Formula	Symmetry	Case	Method	Remark	Result
Cd2BeS2Te	P3m1	-	DFT-HSE06	-	enthalpy of formation -0.5 eV atom⁻¹
Hg₄S₃Te	R3m	cell parameters taken from Cd₄S₃Te	PET-OMAD-S (machine-learned potential)	without LO-TO splitting	highest optical phonon frequency at Γ 287 cm⁻¹
Co₂NbSi₂	I4/mmm	cell parameters taken from Co₂HfSi₂	HSE12s	-	lowest ω_opt(Γ) (< 0 if imaginary) 114.0 cm⁻¹
Na₃LiCl₂I₂	C2	-	DFT-PBEsol	-	enthalpy of formation -1.6 eV atom⁻¹